Formula & System & Theory & Remark & Surface deformation energy [eV] & Deformation energy of the adsorbate [eV] & Interaction energy between the distorted adsorbate and distorted surface [eV] & Nonlocal vdW term of the adsorption energy [eV] & Adsorption-induced change in zero-point energy [eV] & Maximum harmonic frequency of the adsorbate [cm^-1] \\
\hline
WCl5(ads) on dehydrated amorphous SiO2, 1.4 free OH per 100 Å², strained Si exposed & not dissociated, surface concentration 0.69E14 cm-2 & r²SCAN+rVV10 & one small patch, and a learned potential made the glass; the surface is metastable, as it has a lower form; at best metastable, as a reacted form is lower in r2SCAN+rVV10; a bond of the surface opens & 2.20 & 0.98 & -4.52 & -0.59 & 0.03 & 386 \\